Calculated properties

Compound; Space group; Case; Theory; Remark; Result
AlCuNiZr; P-6m2; (11-20)-oriented surface, 10.3 Å thick film; GGA-PBEsol; -; surface energy 2.11 J/m2
Bi2SSb2SeTe4; -; two-dimensional crystal; GGA-PBEsol; -; energy of mixing from BiSbSeTe2 and BiSbSTe2 as such sheets 2.235 meV/atom
As2CoLaNi; Cmme; P(As) (4-fold site), substitution level 1/12; r2SCAN-L; -; density of states within about 0.4 eV of the Fermi level 0.608 states/eV per atom
RbSTl; P3m1; (11-20)-oriented surface, 10.7 Å thick film; GGA-PBEsol; -; ionization energy 3.87 eV
BC8 Si; -; Ga(Si), substitution level 1/64; PET-OMat-S (machine-learned potential); -; substitution energy 0.37 eV
CoCuLaP2; I-4m2; (100)-oriented surface, 5.9 Å thick film; r²SCAN; -; net moment 0.14 μB/atom
ordered Cd0.2Zn0.8O; I-4; (100)-oriented surface, 11.0 Å thick film; GGA-PBEsol; -; ionization energy 5.94 eV
AuY2; Pnma; -; OFR2; -; density of states within about 0.4 eV of the Fermi level 0.847 states/eV per atom
CuMg3Pd; Cmcm; neutral V(Mg) (site 3 of 3), relative to the pure elements, supercell of 30 atoms; HSE; doubtful: it includes the strain energy of another functional's geometry; defect formation energy 1.49 eV
Mg2Ga; P-62m; (10-10) surface, 4.7 Å film; GGA-PBEsol; -; density of states within about 0.2 eV of the Fermi level 0.568 states/eV per atom
Sc2Zn; Pnma; (100)-oriented surface, 9.2 Å thick film; r²SCAN; -; work function 2.92 eV
Pt3Si4Zr2; Cmce; -; GGA-PBEsol; -; volume 15.4 Å³/atom
Cr3Hf2Mn; R-3m; Zr(Hf), substitution level 1/8; HSE; -; density of states within about 0.4 eV of the Fermi level 0.429 states/eV per atom
Br4CsGa; Pnma; (100)-oriented surface, 12.2 Å thick film; PBEsol+SOC; -; electron affinity 3.36 eV
GaAl3P2As2; P3m1; (11-20) surface, 3.9 Å film; r2SCAN+rVV10; -; calculated band gap 2.34 eV
CuSc5Zn4; P4/mmm; -; r²SCAN; -; density of states within about 0.2 eV of the Fermi level 0.726 states/eV per atom